Simulation summary

SnGe in Pmma, at 4 GPa
functional: r2SCAN
largest Sn–ligand distance in the first coordination shell: 2.731 angstrom
dilatation ΔV/V: -6.258 %

Bi2SnIn2 in C2/m, (100) biaxial strain, ε = +1%
functional: r2SCAN
largest Sn–ligand distance in the first coordination shell: 3.894 angstrom
strain component in the direction normal to (100): -1.207 %